PdSnSe4 in C2/m / r2SCAN+rVV10 / electron mass within layers: 0.55 m_e / electron density of states mass: 1.8 m_e / effective density of conduction states at 300 K: 6e+19 per cm³ / distance to the next conduction band: 0.58 eV / hole mass: 0.33 m_e / hole mass within layers: 0.60 m_e
ZnCuCl4 in P-1, #2 / r2SCAN+rVV10 / electron mass within layers: 9.8 m_e / electron density of states mass: 10 m_e / effective density of conduction states at 300 K: 8.1e+20 per cm³ / distance to the next conduction band of its spin: 3.48 eV / hole mass: 2.9 m_e / hole mass within layers: 2.4 m_e
InGeF3 in P21 / r2SCAN+rVV10 / electron mass within layers: 0.43 m_e / electron density of states mass: 0.58 m_e / effective density of conduction states at 300 K: 1.1e+19 per cm³ / distance to the next conduction band: 1.03 eV / hole mass: 1.6 m_e / hole mass within layers: 2.0 m_e
Hg2OCl in C2/c, #15 / r2SCAN+rVV10 / electron mass within layers: 0.51 m_e / electron density of states mass: 1.7 m_e / effective density of conduction states at 300 K: 5.7e+19 per cm³ / distance to the next conduction band: 0.00 eV / hole mass: 1.4 m_e / hole mass within layers: 1.2 m_e